{"compound": "exchange reaction HfF4(g) + AlH(CH3)2(g) → HfHF3(g) + Al(CH3)2F(g)", "method": "ωB97X-D3(BJ)", "reaction entropy at 298 K and 1 bar [J/(mol K)]": 13.9, "zero-point contribution to the reaction enthalpy [kJ/mol]": 1.2}
{"compound": "gas-phase reaction Si(CH3)3(NHSi(CH3)3) + cyclo[OSiH2OSiH2] → Si(CH3)3(NHSiH2OSiH2OSi(CH3)3)", "system": "second reactant: a molecular model of a siloxane ring of two Si; surface modeled: silica", "method": "ωB97X-D3(BJ)", "reaction entropy at 298 K and 1 bar [J/(mol K)]": -153.9, "zero-point contribution to the reaction enthalpy [kJ/mol]": 6.2}
{"compound": "formation of MoO(CH3O)(OH)I2 from MoO2I2 and CH3OH via gas-phase addition", "method": "ωB97X-D3(BJ)", "reaction entropy at 298 K and 1 bar [J/(mol K)]": -165.7, "zero-point contribution to the reaction enthalpy [kJ/mol]": 4.1}
{"compound": "gas-phase abstraction Ru(C6H6)(chd) + CH3 → Ru(cyclo[CH2CHCHCHCHCH])(C6H6) + CH4", "system": "chd: 1,3-cyclohexadiene", "method": "ωB97X-D3(BJ)", "reaction entropy at 298 K and 1 bar [J/(mol K)]": -2.6, "zero-point contribution to the reaction enthalpy [kJ/mol]": 3.4}
{"compound": "the gas-phase addition WO2Cl2 + HCHO → W(HCOO)(OH)Cl2", "method": "ωB97X-D3(BJ)", "reaction entropy at 298 K and 1 bar [J/(mol K)]": -139.9, "zero-point contribution to the reaction enthalpy [kJ/mol]": 10.8}
{"compound": "gas-phase ligand exchange Ir(MeCp)(chd) + AlCl3 → Ir(chd)Cl + Al(MeCp)Cl2", "system": "chd: 1,3-cyclohexadiene", "method": "ωB97X-D3(BJ)", "reaction entropy at 298 K and 1 bar [J/(mol K)]": 31.8, "zero-point contribution to the reaction enthalpy [kJ/mol]": -0.6}
{"compound": "gas-phase ligand exchange Sc(N(CH3)2)3 + AlH3 → ScH(N(CH3)2)2 + AlH2(N(CH3)2)", "method": "ωB97X-D3(BJ)", "reaction entropy at 298 K and 1 bar [J/(mol K)]": 17.1, "zero-point contribution to the reaction enthalpy [kJ/mol]": 4.1}
{"compound": "oxidative addition reaction Pt(CH3)2 + NH3 → PtH(CH3)2(NH2) in the gas phase", "method": "ωB97X-D3(BJ)", "remark": "a species has a lower, rearranged form", "reaction entropy at 298 K and 1 bar [J/(mol K)]": -140.3, "zero-point contribution to the reaction enthalpy [kJ/mol]": 4.4}
{"compound": "the gas-phase oxidative addition IrCp(CO) + Si2H6 → Ir(SiH3)2Cp(CO)", "method": "ωB97X-D3(BJ)", "reaction entropy at 298 K and 1 bar [J/(mol K)]": -187.2, "zero-point contribution to the reaction enthalpy [kJ/mol]": 11.9}
{"compound": "the gas-phase silylation Ni(CH2CHCH2)2 + SiH4 → Ni(CH2CHCH2)(SiH3) + CH3CHCH2", "method": "ωB97X-D3(BJ)", "reaction entropy at 298 K and 1 bar [J/(mol K)]": 66.1, "zero-point contribution to the reaction enthalpy [kJ/mol]": 5.2}
{"compound": "formation of MoO(OH)Cl2I from MoO2Cl2 and HI via gas-phase addition", "method": "ωB97X-D3(BJ)", "reaction entropy at 298 K and 1 bar [J/(mol K)]": -135.7, "zero-point contribution to the reaction enthalpy [kJ/mol]": 15.0}
{"compound": "exchange reaction SnCl2(g) + AlH3(g) → SnHCl(g) + AlH2Cl(g)", "method": "ωB97X-D3(BJ)", "reaction entropy at 298 K and 1 bar [J/(mol K)]": 14.6, "zero-point contribution to the reaction enthalpy [kJ/mol]": 0.9}
{"compound": "gas-phase reaction Mo(MeCp)(CO)2(NO) + Si(NH2)4 → Mo(NH2)(CO)2(NO) + Si(NH2)3(cyclo[C(CH3)CHCHCHCH])", "system": "second reactant: a molecular model of an amino group; surface modeled: silicon nitride", "method": "ωB97X-D3(BJ)", "reaction entropy at 298 K and 1 bar [J/(mol K)]": 45.9, "zero-point contribution to the reaction enthalpy [kJ/mol]": -8.4}
{"compound": "gas-phase reaction WCl5 + Si(NH2)4 → W(NH2)Cl4 + SiCl(NH2)3", "system": "second reactant: a molecular model of an amino group; surface modeled: silicon nitride", "method": "ωB97X-D3(BJ)", "reaction entropy at 298 K and 1 bar [J/(mol K)]": 21.7, "zero-point contribution to the reaction enthalpy [kJ/mol]": 0.9}
{"compound": "oxidative addition reaction Co(CH2CHCH2)(CO)2 + Si2H6 → Co(CH2CHCH2)(SiH3)2(CO)2 in the gas phase", "method": "ωB97X-D3(BJ)", "remark": "the bond is only partly broken in the product", "reaction entropy at 298 K and 1 bar [J/(mol K)]": -184.9, "zero-point contribution to the reaction enthalpy [kJ/mol]": 14.5}
{"compound": "the gas-phase reaction Hf(CH3)2Cp2 + Si(OH)(CH3)(OSiH3)2 → Hf(OSi(CH3)(OSiH3)2)(CH3)Cp2 + CH4", "system": "second reactant: a molecular model of a silanol beside a methyl; surface modeled: a low-k organosilicate", "method": "ωB97X-D3(BJ)", "reaction entropy at 298 K and 1 bar [J/(mol K)]": -77.3, "zero-point contribution to the reaction enthalpy [kJ/mol]": 4.4}